Relaxed structures from a DFT study of interstitial H in amorphous In-Hf-Zn oxide (In:Hf:Zn = 3:1:2)

They can include metastable forms and reference structures, such as a clean host or a free molecule. Learned potentials proposed many of the starting structures, and made any amorphous part.

A periodic cell (HHf10In30O85Zn20, charge -1), relaxed in HSE06:
146
Lattice="12.2257 0 0 0 12.2257 0 0 0 12.2257" pbc="T T T"
O 6.078 2.689 0.003
Hf 6.873 0.632 0.072
Zn 11.43 2.076 0.059
O 10.605 3.867 0.102
O 4.757 7.996 0.404
Zn 9.358 6.533 0.48
In 3.11 6.646 0.507
In 6.333 6.603 0.529
O 7.981 5.199 0.686
O 4.747 5.137 0.788
O 10.518 9.413 0.758
O 8.758 11.781 0.771
In 2.887 2.945 0.853
In 0.064 4.69 0.894
O 2.921 0.771 0.974
O 0.86 2.478 1.127
In 8.289 9.764 1.062
O 8.277 2.109 1.185
In 2.349 9.729 1.244
O 11.313 0.457 1.258
O 2.041 5.022 1.328
O 11.141 6.566 1.307
O 6.06 0.48 1.891
O 4.179 10.217 2.143
O 0.742 10.718 2.097
Hf 0.982 0.578 2.153
In 8.552 4.02 2.291
O 2.719 7.863 2.262
In 9.521 0.829 2.361
Zn 4.846 8.4 2.542
In 4.226 0.005 2.599
O 6.279 7.003 2.572
Zn 11.203 9.919 2.601
Zn 4.997 4.682 2.669
O 3.49 3.172 2.853
O 12.051 4.428 3.005
O 7.938 9.426 3.009
Zn 6.61 1.717 3.281
O 9.703 2.717 3.324
O 6.674 3.725 3.277
O 9.146 5.815 3.444
In 11.191 6.328 3.44
In 1.944 4.624 3.457
O 10.036 11.328 3.537
O 2.417 0.062 3.571
O 0.056 1.329 3.747
In 7.874 7.456 3.786
O 10.933 8.33 3.793
O 3.767 5.554 4.001
O 7.998 0.696 4.283
O 4.974 1.211 4.293
In 2.5 7.637 4.279
In 11.349 3.047 4.459
O 0.887 6.306 4.457
O 4.572 8.06 4.547
Hf 8.21 10.753 4.637
Zn 11.308 12.2 4.926
In 3.88 2.809 5.017
Zn 7.166 4.407 5.002
Zn 2.123 11.049 4.989
O 6.274 10.954 5.086
O 1.425 9.198 5.239
O 1.869 3.541 5.308
H 11.262 10.489 5.438
O 6.948 6.333 5.458
O 8.264 8.801 5.494
Zn 5.227 9.452 5.6
In 11.532 8.722 5.716
In 4.736 6.247 5.779
O 10.527 1.626 5.885
O 5.318 4.084 5.888
O 11.362 4.604 5.895
O 0.776 12.073 5.994
In 5.049 0.107 6.116
Zn 1.505 1.637 6.079
Hf 8.44 1.398 6.201
O 8.439 3.532 6.194
O 3.634 10.485 6.212
O 8.93 11.543 6.329
O 2.795 6.913 6.366
In 1.034 5.569 6.524
O 3.383 1.348 6.595
O 9.741 6.919 6.794
O 6.509 1.41 6.949
Hf 7.709 7.532 6.968
Hf 9.836 4.82 7.184
O 0.191 7.511 7.221
O 6.042 8.651 7.224
In 2.372 8.877 7.151
Zn 0.049 10.995 7.445
Zn 11.308 1.838 7.67
O 10.778 9.572 7.691
O 0.935 2.283 7.806
In 6.22 4.169 7.764
O 5.205 6.013 7.859
O 7.913 5.462 7.97
O 8.621 1.1 8.227
Zn 2.935 12.217 8.171
O 4.882 11.894 8.264
O 11.274 0.05 8.431
O 1.712 4.888 8.435
Zn 5.647 10.13 8.413
O 1.741 10.562 8.352
In 9.42 11.237 8.393
O 10.388 3.342 8.533
O 11.016 5.731 8.642
Hf 10.694 7.773 8.617
O 8.472 7.963 8.918
O 7.335 11.068 8.945
Hf 6.511 0.869 9.083
O 2.791 8.146 9.091
O 5.778 2.925 9.265
Hf 1.814 3.014 9.406
In 4.7 7.142 9.512
O 2.203 0.919 9.797
Zn 9.44 1.968 9.775
In 1.544 6.5 9.754
O 0.02 8.165 9.898
Zn 0.271 0.336 9.97
In 8.123 6.053 10.005
O 5.637 8.925 9.996
Hf 10.896 4.542 10.325
In 1.682 9.673 10.308
O 9.619 10.235 10.293
O 0.235 3.205 10.431
O 8.843 4.092 10.383
In 7.684 9.472 10.385
O 7.832 1.282 10.634
O 6.18 5.878 10.638
O 3.368 6.043 10.709
O 5.391 0.41 10.839
O 10.788 1.022 10.832
O 10.008 6.598 10.797
O 3.168 3.198 11.034
In 5.073 4.022 11.065
O 0.336 11.009 11.13
O 0.233 5.764 11.217
Zn 3.472 0.27 11.278
O 3.197 10.511 11.558
Zn 4.984 9.755 11.782
In 10.608 11.331 11.845
Zn 7.894 3.315 11.855
In 11.719 7.869 11.956
O 6.739 10.57 12.036
O 1.573 8.269 12.075
O 7.956 7.965 12.165

A periodic cell (HHf10In30O85Zn20, charge +1), relaxed in r2SCAN:
146
Lattice="12.2257 0 0 0 12.2257 0 0 0 12.2257" pbc="T T T"
Hf 6.913 0.643 0.012
Zn 11.407 2.093 0.111
O 10.623 3.904 0.105
In 3.144 6.663 0.45
In 6.361 6.553 0.488
Zn 9.396 6.554 0.466
O 4.81 7.957 0.534
O 8.023 5.194 0.587
O 4.741 5.069 0.744
In 2.977 3.029 0.84
O 10.534 9.431 0.754
O 8.792 11.777 0.784
In 0.119 4.705 0.856
O 2.935 0.803 0.971
In 8.315 9.75 1.037
O 8.31 2.11 1.067
O 0.909 2.517 1.109
O 2.081 5.073 1.31
O 11.187 6.6 1.28
O 11.33 0.538 1.376
In 2.266 9.711 1.377
O 6.097 0.489 1.84
O 4.24 10.22 1.89
O 0.686 10.767 2.112
Hf 1.02 0.656 2.176
In 8.613 4.003 2.19
O 2.706 7.878 2.311
In 9.458 0.804 2.377
In 4.257 0.004 2.548
O 6.257 6.789 2.59
Zn 4.838 8.287 2.596
Zn 11.209 9.915 2.613
Zn 5.078 4.82 2.683
O 3.503 3.188 2.873
O 12.082 4.464 2.973
O 7.874 9.4 2.983
O 6.72 3.703 3.179
Zn 6.586 1.731 3.258
O 9.7 2.691 3.314
In 1.975 4.666 3.445
O 9.17 5.798 3.369
In 11.199 6.362 3.392
O 2.447 12.136 3.516
O 10.104 11.28 3.618
In 7.855 7.411 3.758
O 10.879 8.384 3.836
O 0.333 1.46 3.919
O 3.77 5.657 3.959
O 7.989 0.636 4.212
O 4.988 1.144 4.263
In 2.523 7.647 4.338
In 11.358 3.097 4.418
O 0.826 6.381 4.507
O 4.637 8.125 4.56
Hf 8.189 10.683 4.637
Zn 11.197 0.011 4.905
Zn 7.209 4.386 4.892
In 3.877 2.768 4.993
Zn 2.066 10.962 4.956
O 1.92 3.657 5.334
O 1.276 9.158 5.292
O 6.32 10.849 5.277
O 7.013 6.282 5.442
O 8.284 8.786 5.484
Zn 1.377 1.524 5.84
O 10.509 1.664 5.849
O 5.363 4.046 5.761
In 4.787 6.231 5.781
In 11.522 8.345 5.778
O 11.389 4.585 5.896
Zn 5.243 9.355 5.883
O 0.568 11.867 5.88
In 4.978 0.011 6.092
Hf 8.425 1.387 6.131
O 8.374 3.515 6.225
O 3.583 10.425 6.166
O 9.06 11.532 6.258
O 3.243 1.213 6.422
O 2.845 6.921 6.367
In 1.146 5.456 6.499
O 9.898 6.932 6.697
O 6.48 1.371 6.854
Hf 7.789 7.504 6.953
Hf 9.874 4.787 7.165
In 2.334 8.866 7.176
O 6.046 8.362 7.347
O 0.333 7.394 7.399
O 10.866 9.516 7.493
Zn 0.07 10.932 7.478
Zn 11.362 1.817 7.62
In 6.328 4.128 7.626
O 1.014 2.173 7.686
O 7.971 5.51 7.933
O 5.07 5.784 7.859
H 6.827 10.454 8.015
Zn 2.821 0.1 8.087
O 8.601 1.072 8.154
In 9.472 11.242 8.326
O 4.807 12.006 8.283
O 11.309 0.044 8.438
O 1.731 4.822 8.43
O 1.765 10.607 8.353
O 10.434 3.301 8.489
O 10.946 5.725 8.655
Hf 10.765 7.757 8.665
O 7.283 10.948 8.718
O 8.579 7.971 8.882
Hf 6.488 0.98 8.975
O 2.831 8.176 9.1
O 5.846 2.924 9.182
Hf 1.808 2.97 9.349
In 4.816 7.234 9.32
Zn 9.454 1.942 9.732
In 1.642 6.491 9.681
Zn 4.857 10.752 9.749
O 2.176 0.911 9.793
O 0.032 8.27 9.924
Zn 0.263 0.362 10.006
In 8.191 6.033 9.992
O 5.61 8.993 10.107
O 9.567 10.294 10.229
O 8.882 4.037 10.33
Hf 10.937 4.51 10.313
In 7.656 9.403 10.335
In 1.718 9.721 10.316
O 0.23 3.158 10.392
O 7.853 1.145 10.518
O 6.231 5.939 10.578
O 3.493 6.066 10.646
O 5.389 0.328 10.753
O 10.062 6.618 10.799
O 10.782 1.033 10.868
In 5.034 4.117 10.941
O 3.172 3.163 10.97
O 0.303 5.782 11.156
O 3.43 10.601 11.22
O 0.384 11.056 11.206
Zn 3.416 0.415 11.29
Zn 7.85 3.348 11.779
In 10.618 11.341 11.849
In 11.771 7.891 11.947
O 6.064 2.663 12.044
O 6.781 10.608 12.002
O 7.971 7.961 12.15
O 1.651 8.348 12.087
Zn 5.017 9.798 12.215

A periodic cell (HHf10In30O85Zn20, charge +1), relaxed in HSE06:
146
Lattice="12.2257 0 0 0 12.2257 0 0 0 12.2257" pbc="T T T"
Hf 6.914 0.633 0.006
Zn 11.403 2.08 0.116
O 10.638 3.893 0.098
Zn 9.391 6.522 0.471
In 3.132 6.646 0.468
In 6.364 6.558 0.507
O 4.787 7.933 0.499
O 8.012 5.178 0.647
O 4.758 5.083 0.748
O 10.53 9.424 0.731
In 2.917 2.994 0.845
O 8.793 11.772 0.77
In 0.106 4.708 0.866
O 2.913 0.787 0.969
In 8.315 9.743 1.007
O 8.283 2.101 1.118
O 0.886 2.5 1.129
O 2.072 5.054 1.307
O 11.192 6.598 1.279
O 11.326 0.52 1.377
In 2.242 9.679 1.405
O 6.059 0.475 1.818
O 4.206 10.209 1.867
O 0.679 10.752 2.107
Hf 1.009 0.634 2.186
In 8.577 4.003 2.258
O 2.702 7.859 2.324
In 9.463 0.8 2.371
In 4.242 12.213 2.544
O 6.282 6.877 2.58
Zn 4.825 8.286 2.591
Zn 11.187 9.911 2.602
Zn 5.041 4.734 2.663
O 3.495 3.188 2.861
O 12.097 4.471 2.98
O 7.945 9.406 2.954
Zn 6.583 1.7 3.244
O 6.699 3.7 3.239
O 9.749 2.697 3.272
In 1.98 4.667 3.447
O 9.185 5.817 3.371
In 11.213 6.362 3.384
O 2.443 12.101 3.506
O 10.111 11.288 3.62
In 7.879 7.425 3.754
O 10.947 8.372 3.843
O 0.341 1.464 3.928
O 3.784 5.646 3.935
O 8.02 0.662 4.194
O 4.968 1.164 4.252
In 2.499 7.649 4.347
In 11.361 3.099 4.418
O 0.84 6.362 4.502
O 4.594 8.14 4.568
Hf 8.199 10.68 4.616
Zn 11.204 0.023 4.909
In 3.882 2.773 5.01
Zn 7.163 4.39 4.963
Zn 2.079 10.967 4.992
O 6.297 10.893 5.121
O 1.951 3.671 5.332
O 1.293 9.147 5.323
O 6.981 6.316 5.437
O 8.325 8.766 5.431
In 4.772 6.256 5.726
Zn 1.381 1.518 5.849
O 10.515 1.663 5.847
In 11.53 8.346 5.787
Zn 5.279 9.394 5.83
O 5.313 4.084 5.856
O 11.404 4.57 5.906
O 0.569 11.861 5.891
In 4.999 0.014 6.077
Hf 8.429 1.392 6.127
O 8.415 3.515 6.187
O 3.6 10.426 6.185
O 9.031 11.531 6.256
O 3.25 1.202 6.403
O 2.845 6.907 6.364
In 1.148 5.448 6.499
O 9.886 6.935 6.715
O 6.488 1.352 6.836
Hf 7.77 7.528 6.951
Hf 9.872 4.78 7.164
In 2.367 8.859 7.181
O 6.261 8.699 7.322
O 0.325 7.37 7.385
O 10.867 9.504 7.485
Zn 0.065 10.927 7.491
Zn 11.36 1.822 7.623
O 1.012 2.189 7.686
In 6.264 4.255 7.711
O 5.256 6.076 7.815
O 7.983 5.491 7.939
Zn 2.833 0.082 8.081
H 6.847 10.341 8.053
O 8.586 1.069 8.154
In 9.446 11.248 8.318
O 4.812 12.028 8.267
O 11.286 0.04 8.43
O 1.767 4.828 8.427
O 1.765 10.582 8.351
O 10.416 3.299 8.499
Hf 10.759 7.741 8.646
O 10.948 5.715 8.658
O 7.268 10.932 8.717
O 8.584 7.943 8.901
Hf 6.484 0.989 8.957
O 2.81 8.155 9.106
O 5.802 2.947 9.164
Hf 1.812 2.97 9.349
In 4.763 7.223 9.462
Zn 9.449 1.933 9.732
In 1.604 6.484 9.679
Zn 4.888 10.751 9.717
O 2.173 0.917 9.78
O 0.027 8.244 9.923
Zn 0.254 0.354 9.994
In 8.185 6.035 9.993
O 5.619 8.98 10.102
O 9.552 10.307 10.215
Hf 10.928 4.511 10.319
In 7.658 9.402 10.319
In 1.71 9.711 10.317
O 0.234 3.165 10.377
O 8.876 4.054 10.35
O 7.835 1.171 10.514
O 6.226 5.89 10.594
O 5.397 0.328 10.742
O 3.443 6.056 10.668
O 10.055 6.592 10.813
O 10.781 1.025 10.871
O 3.175 3.157 10.996
In 5.047 4.07 11.007
O 0.297 5.776 11.165
O 3.441 10.592 11.158
O 0.367 11.04 11.176
Zn 3.416 0.392 11.277
Zn 7.887 3.345 11.822
In 10.613 11.332 11.831
In 11.761 7.879 11.939
O 6.779 10.589 11.993
O 6.09 2.649 12.062
O 7.965 7.947 12.134
O 1.634 8.353 12.101
Zn 4.998 9.786 12.198

A periodic cell (HHf10In30O85Zn20, charge +1), relaxed in r2SCAN:
146
Lattice="12.2257 0 0 0 12.2257 0 0 0 12.2257" pbc="T T T"
Hf 6.874 0.636 0.088
Zn 11.412 2.036 0.127
O 10.561 3.835 0.128
Zn 9.312 6.595 0.42
In 3.085 6.626 0.52
In 6.304 6.575 0.522
O 7.978 5.22 0.655
In 2.901 2.937 0.847
O 4.726 5.116 0.821
O 10.51 9.4 0.811
O 8.797 11.766 0.788
In 0.043 4.665 0.887
O 2.921 0.743 1.027
In 8.266 9.753 1.047
O 8.3 2.09 1.12
O 0.86 2.461 1.151
In 2.373 9.769 1.246
O 2.017 5.017 1.32
O 11.059 6.547 1.333
O 11.344 0.463 1.398
O 6.134 0.515 1.944
O 4.351 10.216 1.931
In 8.648 3.957 2.14
O 0.749 10.705 2.144
Hf 1.044 0.575 2.212
O 2.87 7.924 2.274
In 9.485 0.792 2.391
O 6.301 7.191 2.5
Zn 4.876 8.486 2.641
Zn 11.234 9.896 2.638
In 4.296 12.217 2.614
Zn 5.003 4.583 2.673
O 3.457 3.149 2.877
O 12.039 4.446 2.992
O 7.96 9.508 3.012
Zn 6.625 1.792 3.33
O 9.746 2.7 3.316
O 6.747 3.769 3.271
In 1.946 4.658 3.438
In 11.142 6.311 3.454
O 9.065 5.734 3.563
O 2.489 12.113 3.588
O 10.136 11.278 3.675
In 7.903 7.533 3.756
O 3.789 5.587 3.936
O 10.852 8.341 3.867
O 0.337 1.405 3.95
O 8.051 0.691 4.244
O 4.985 1.293 4.302
In 2.495 7.649 4.29
In 11.401 3.076 4.455
O 0.842 6.363 4.454
O 4.574 8.099 4.585
Hf 8.201 10.747 4.653
Zn 7.596 4.655 4.758
Zn 11.269 0.013 4.902
Zn 2.089 10.929 5.014
In 3.816 2.848 5.073
O 6.258 11.014 5.062
O 1.829 3.654 5.33
O 1.283 9.129 5.306
O 6.957 6.392 5.417
O 8.341 8.825 5.475
Zn 5.198 9.517 5.609
In 4.765 6.215 5.74
In 11.494 8.381 5.813
Zn 1.384 1.462 5.92
O 10.55 1.664 5.882
O 11.345 4.659 5.858
O 0.585 11.827 5.938
O 5.153 4.158 6.042
In 5.035 0.166 6.094
Hf 8.507 1.385 6.165
O 8.425 3.551 6.169
O 2.824 6.861 6.35
O 3.573 10.421 6.269
O 8.991 11.559 6.328
O 3.249 1.244 6.491
In 1.125 5.46 6.503
O 9.823 6.977 6.754
O 6.528 1.549 6.897
Hf 7.762 7.557 6.95
Hf 9.891 4.847 7.2
In 2.316 8.775 7.221
O 6.232 8.89 7.153
O 0.316 7.408 7.404
In 6.563 3.755 7.478
O 10.832 9.52 7.521
Zn 0.058 10.911 7.539
Zn 11.328 1.816 7.695
O 0.968 2.186 7.706
H 5.48 7.655 7.657
O 7.92 5.446 7.883
O 5.344 6.684 7.878
Zn 2.905 12.175 8.137
O 8.635 1.169 8.204
O 4.888 11.996 8.217
O 1.714 4.799 8.434
Zn 5.649 10.245 8.404
O 1.751 10.525 8.389
In 9.418 11.266 8.4
O 11.28 0.028 8.461
O 10.429 3.352 8.509
O 10.956 5.771 8.684
Hf 10.677 7.813 8.741
O 8.475 7.95 8.893
O 7.366 11.143 8.966
Hf 6.501 0.907 9.133
O 5.865 2.959 9.225
O 2.758 8.11 9.205
Hf 1.786 2.937 9.367
In 1.509 6.441 9.713
O 2.178 0.853 9.774
Zn 9.465 1.957 9.795
In 8.079 6.001 9.933
In 4.649 7.263 9.916
O 5.642 9.082 9.949
Zn 0.268 0.317 10.018
O 12.208 8.217 9.972
O 9.694 10.121 10.223
Hf 10.878 4.521 10.34
O 0.209 3.174 10.41
O 8.835 4.045 10.35
In 7.683 9.481 10.364
In 1.685 9.664 10.357
O 6.169 5.842 10.638
O 7.851 1.272 10.652
O 3.307 5.857 10.716
O 5.382 0.431 10.833
O 9.956 6.604 10.773
O 10.781 0.993 10.882
O 3.156 3.052 11.002
In 5.008 4.02 10.989
O 0.189 5.766 11.221
O 0.35 11.013 11.208
Zn 3.45 0.301 11.271
O 3.193 10.548 11.567
Zn 7.808 3.307 11.777
Zn 4.991 9.842 11.868
In 10.617 11.29 11.873
In 11.728 7.864 12.022
O 6.754 10.629 12.035
O 7.911 7.994 12.128
O 1.578 8.251 12.143
O 6.03 2.694 12.213
O 4.709 7.891 12.19

A periodic cell (HHf10In30O85Zn20, charge +1), relaxed in HSE06:
146
Lattice="12.2257 0 0 0 12.2257 0 0 0 12.2257" pbc="T T T"
Hf 6.874 0.656 0.091
Zn 11.424 2.045 0.12
O 10.596 3.843 0.098
Zn 9.321 6.563 0.424
In 3.086 6.63 0.517
In 6.318 6.593 0.515
O 7.977 5.208 0.703
In 2.866 2.938 0.839
O 4.74 5.137 0.799
O 10.515 9.421 0.794
O 8.797 11.78 0.801
In 0.046 4.69 0.88
O 2.901 0.752 1.028
In 8.272 9.764 1.048
O 8.266 2.115 1.193
O 0.853 2.47 1.16
In 2.365 9.759 1.235
O 2.017 5.026 1.322
O 11.099 6.57 1.296
O 11.345 0.478 1.404
O 6.091 0.478 1.926
O 4.306 10.217 1.953
O 0.769 10.725 2.126
Hf 1.04 0.588 2.223
In 8.595 4.01 2.268
O 2.847 7.911 2.275
In 9.493 0.813 2.387
O 6.294 7.208 2.486
Zn 4.964 4.584 2.638
Zn 4.85 8.479 2.641
Zn 11.24 9.929 2.623
In 4.262 12.216 2.607
O 3.443 3.154 2.856
O 12.047 4.471 2.989
O 7.992 9.493 3.008
Zn 6.624 1.749 3.289
O 9.749 2.709 3.318
O 6.694 3.749 3.266
In 1.947 4.662 3.44
In 11.166 6.359 3.405
O 9.121 5.817 3.476
O 2.48 12.135 3.604
In 7.892 7.509 3.742
O 10.14 11.308 3.673
O 10.935 8.373 3.863
O 0.337 1.439 3.963
O 3.801 5.559 3.963
O 8.046 0.691 4.251
O 4.987 1.292 4.297
In 2.477 7.655 4.292
In 11.388 3.096 4.44
O 0.843 6.361 4.453
O 4.544 8.101 4.589
Hf 8.215 10.748 4.643
Zn 11.264 0.046 4.917
Zn 7.21 4.542 4.914
Zn 2.1 10.941 5.038
In 3.851 2.86 5.054
O 6.276 11.004 5.098
O 1.902 3.681 5.336
O 1.305 9.128 5.327
O 6.937 6.412 5.411
O 8.35 8.82 5.453
Zn 5.204 9.507 5.618
In 4.738 6.24 5.757
In 11.527 8.381 5.805
Zn 1.41 1.472 5.913
O 10.531 1.686 5.884
O 11.38 4.613 5.891
O 0.587 11.838 5.938
O 5.302 4.166 5.969
In 5.054 0.175 6.095
Hf 8.501 1.38 6.175
O 8.379 3.545 6.187
O 2.805 6.865 6.344
O 3.581 10.41 6.285
O 8.997 11.556 6.325
O 3.283 1.264 6.481
In 1.128 5.454 6.504
O 9.836 6.952 6.721
O 6.524 1.549 6.918
Hf 7.805 7.558 6.923
Hf 9.883 4.826 7.178
In 2.331 8.776 7.228
O 6.221 8.812 7.156
O 0.307 7.388 7.391
O 10.846 9.505 7.499
Zn 0.057 10.916 7.536
In 6.573 3.744 7.56
Zn 11.339 1.828 7.689
O 0.982 2.193 7.698
H 5.492 7.569 7.68
O 7.91 5.451 7.884
O 5.247 6.625 7.898
Zn 2.924 12.163 8.14
O 8.625 1.152 8.208
O 4.901 11.967 8.209
O 1.726 4.807 8.432
Zn 5.671 10.207 8.388
O 1.751 10.517 8.389
In 9.416 11.274 8.399
O 11.273 0.031 8.452
O 10.407 3.344 8.506
O 10.929 5.755 8.665
Hf 10.7 7.79 8.704
O 8.506 7.95 8.873
O 7.365 11.122 8.95
Hf 6.502 0.875 9.143
O 5.832 2.94 9.244
O 2.748 8.109 9.206
Hf 1.8 2.939 9.358
In 1.522 6.436 9.717
O 2.186 0.86 9.769
Zn 9.449 1.958 9.802
In 8.094 6.004 9.923
In 4.646 7.254 9.925
O 5.664 9.051 9.946
Zn 0.264 0.314 10.009
O 12.2 8.214 9.962
O 9.67 10.17 10.227
Hf 10.884 4.518 10.33
O 0.217 3.166 10.379
O 8.831 4.047 10.36
In 7.694 9.479 10.366
In 1.678 9.662 10.353
O 6.187 5.84 10.641
O 7.851 1.242 10.651
O 3.301 5.88 10.729
O 5.382 0.421 10.844
O 9.955 6.587 10.773
O 10.783 0.996 10.885
O 3.165 3.078 11.013
In 5.029 4.013 11.016
O 0.197 5.76 11.195
O 0.332 11.001 11.183
Zn 3.445 0.289 11.273
O 3.188 10.536 11.561
Zn 4.998 9.836 11.848
Zn 7.857 3.35 11.858
In 10.609 11.306 11.865
In 11.722 7.886 11.996
O 6.769 10.615 12.029
O 7.93 7.996 12.139
O 1.567 8.258 12.138
O 6.06 2.694 12.204
O 4.709 7.89 12.197

A periodic cell (HHf10In30O85Zn20, charge +1), relaxed in r2SCAN:
146
Lattice="12.2257 0 0 0 12.2257 0 0 0 12.2257" pbc="T T T"
Hf 6.842 0.597 0.058
Zn 11.479 2.051 0.056
O 10.615 3.841 0.13
O 4.737 7.993 0.339
In 3.071 6.654 0.417
In 6.299 6.58 0.477
O 7.962 5.192 0.598
Zn 9.342 6.565 0.568
O 4.701 5.106 0.734
In 2.93 2.953 0.835
O 10.517 9.419 0.798
O 8.787 11.758 0.773
In 0.071 4.708 0.881
O 2.922 0.756 1.008
In 8.267 9.754 1.102
O 8.235 2.097 1.177
O 0.883 2.496 1.164
In 2.336 9.748 1.22
O 11.361 0.481 1.339
O 2.05 5.03 1.288
O 11.173 6.604 1.304
O 6.126 0.407 1.918
O 4.188 10.204 2.133
Hf 1.035 0.631 2.211
In 8.593 4.02 2.202
O 2.703 7.868 2.223
O 0.779 10.752 2.181
In 9.52 0.845 2.331
O 6.189 6.919 2.537
Zn 4.811 8.379 2.473
Zn 5.002 4.733 2.629
Zn 11.253 9.939 2.618
In 4.266 12.212 2.617
O 3.498 3.188 2.862
O 12.074 4.515 3.016
O 7.938 9.409 3.079
Zn 6.622 1.76 3.215
O 6.684 3.75 3.201
O 9.741 2.733 3.291
O 9.136 5.865 3.309
In 1.948 4.637 3.407
In 11.162 6.414 3.403
O 2.472 0.096 3.633
O 10.116 11.335 3.605
In 7.775 7.407 3.744
O 0.273 1.452 3.938
O 3.722 5.637 3.924
O 10.865 8.445 3.931
O 8.031 0.711 4.249
In 2.552 7.611 4.245
O 5.029 1.247 4.283
In 11.358 3.12 4.458
O 4.635 8.066 4.505
O 0.762 6.497 4.558
Hf 8.21 10.848 4.595
Zn 11.219 0.057 4.9
Zn 7.148 4.372 4.928
Zn 2.118 10.998 4.933
In 3.825 2.781 5.007
O 6.305 10.989 5.08
O 1.878 3.674 5.316
O 1.477 9.166 5.287
O 6.986 6.295 5.4
Zn 5.268 9.472 5.529
O 8.265 8.77 5.588
In 4.767 6.23 5.714
In 11.828 8.31 5.736
H 9.2 8.526 5.686
Zn 1.378 1.447 5.899
O 10.498 1.678 5.885
O 5.273 4.099 5.867
O 11.361 4.632 5.903
O 0.57 11.812 5.873
In 5.031 0.123 6.096
O 3.67 10.493 6.139
Hf 8.43 1.431 6.203
O 8.359 3.546 6.213
O 8.987 11.539 6.297
O 2.87 6.888 6.37
O 3.259 1.253 6.488
In 1.139 5.422 6.5
O 9.661 6.922 6.769
O 6.489 1.463 6.945
Hf 7.501 7.331 7.148
In 2.57 8.902 7.149
Hf 9.85 4.821 7.196
O 6.054 8.728 7.177
O 0.285 7.27 7.407
O 10.891 9.452 7.362
Zn 0.071 10.879 7.476
Zn 11.322 1.801 7.677
O 0.974 2.156 7.697
In 6.322 4.061 7.685
O 5.575 6.194 7.763
O 7.966 5.377 8.051
Zn 2.915 0.016 8.155
O 8.631 1.12 8.211
O 4.872 11.914 8.236
O 1.794 10.553 8.326
O 1.746 4.783 8.429
Zn 5.655 10.16 8.41
In 9.406 11.261 8.371
O 11.29 12.21 8.414
O 10.439 3.33 8.514
Hf 10.648 7.811 8.608
O 10.85 5.771 8.715
O 8.441 7.901 8.949
O 7.349 11.08 8.958
Hf 6.488 0.872 9.093
O 2.84 8.141 9.088
O 5.767 2.92 9.248
Hf 1.792 2.926 9.365
In 4.737 7.129 9.497
In 1.515 6.497 9.621
O 2.18 0.855 9.798
Zn 9.441 1.974 9.793
O 12.208 8.21 9.863
Zn 0.255 0.3 9.979
O 5.658 8.937 9.971
In 8.168 5.967 10.102
O 9.719 10.093 10.163
Hf 10.914 4.5 10.343
In 1.702 9.666 10.292
O 0.213 3.118 10.411
O 8.868 3.975 10.401
In 7.712 9.446 10.385
O 7.827 1.248 10.636
O 6.178 5.858 10.606
O 3.372 5.984 10.613
O 5.368 0.382 10.82
O 10.77 0.975 10.852
O 10.007 6.567 10.912
O 3.133 3.126 10.989
In 5.017 4.019 11.015
O 0.257 5.743 11.153
O 0.353 10.99 11.164
Zn 3.448 0.271 11.286
O 3.207 10.519 11.551
Zn 4.988 9.765 11.746
Zn 7.806 3.267 11.826
In 10.616 11.284 11.844
In 11.7 7.864 11.907
O 1.571 8.266 12.037
O 6.75 10.57 12.024
O 6.001 2.643 12.217
O 7.944 7.972 12.208
